Q: What does PBE give for an atomically thin sheet of lead oxide (PbO) (Pmn21) (4L)?
A: The E_vac − E_CBM is 2.7 eV.

Q: What does r2SCAN give for the (11-20) surface of KYS2 (R-3m) (4.1 Å film)?
A: The E_vac − E_CBM is 2.0 eV.

Q: What does PBEsol give for the (11-20) surface of InAlAsSb (R3m) (6.5 Å thin film)?
A: The E_vac − E_CBM is 4.8 eV.

Q: What does r2SCAN give for the (11-20) surface of tungsten molybdenum nitride (WMoN2) (P3m1) (5.8 Å thin film)?
A: The E_vac − E_CBM is 4.0 eV.

Task: estimate the LDA result for the (001) surface of high-temperature clinoenstatite (MgSiO3) (9.8 Å thin film).
Answer: E_vac − E_CBM 3.5 eV

Task: estimate the optB88-vdW result for a sheet of SnBiSbTe4 (R3m) (1 layer) (remark: doubtful).
Answer: E_vac − E_CBM 4.5 eV

Q: What does vdW-DF-C09 give for an atomically thin sheet of hafnium zirconium sulfide (Hf3Zr2S10) (C2/m) (thickness 1 layer)?
A: The E_vac − E_CBM is 5.3 eV.

Task: estimate the PBE+D3(BJ) result for the (110) surface of SnSeS (Imma) (8.1 Å thin film).
Answer: E_vac − E_CBM 5.2 eV

Q: What does r2SCAN give for an atomically thin sheet of BAs (P63/mmc) (2L)?
A: The E_vac − E_CBM is 4.7 eV.

Q: What does PBE give for the (010) surface of indium gallium arsenide (InGa2As3) (Cmc21) (7.1 Å thin film)?
A: The E_vac − E_CBM is 3.9 eV.

When ZrO2 (phase not stated) is measured, the electron affinity is 2.5 eV.
Task: estimate the LDA result for the (110) surface of anatase-type ZrO2 (I41/amd) (4.2 Å thin film).
Answer: E_vac − E_CBM 2.8 eV

Task: estimate the PBEsol result for the (100) surface of Al3As2Sb (Imm2) (4.1 Å thin film).
Answer: E_vac − E_CBM 3.8 eV